First-principles data

Na2SrCeTe4 (P2/m) by r2SCAN+rVV10 shifted to the HSE06 gap -> n(0) 2.68, optical dielectric constant 7.19, refractive index at a wavelength of 589 nm 3.07, long-wavelength birefringence 0.233, optical birefringence at 589 nm 0.407, direct-transition absorption onset at α = 1 × 10⁴ cm⁻¹ 1.52 eV